According to PBEsol, Y2RuMg in P4/mmm has a theoretical band gap of 0.00 eV.
At the r2SCAN level, InLa2Te in Cmcm shows an energy of formation of -1.26 eV per atom.
At the LDA level, Bi2Cl2I3Br in P1 shows a hole mass (harmonic mean over directions) of 0.789 m_e.
At the PBEsol level, In4BN2Sb3 in R3m shows a volume of 21.8 Å³ per atom.